DFT results

According to HISS, an In₄GeS₃(100) slab (space group Pmmn) (5.5 Å film) (remark: doubtful: this k-mesh is coarse for a metal) has an EA of 3.86 eV. According to BEEF-vdW, a Te_Sb center in famatinite Cu₃SbS₄ (1 in 4) has a density of states within about 0.4 eV of the Fermi energy of 0.419 states/eV per atom. At the DFT-PBEsol level, a neutral As_Sn center in SnSi₂As₄ (space group P4̄2m) (28-atom cell, from the pure elements) shows an E_f of 0.49 eV. At the DFT-r2SCAN level, a neutral Sbᵢ center in In₃Al₄AsSb₆ (space group R3m) (42-atom cell) shows a largest displacement of a host atom of 2.459 angstrom.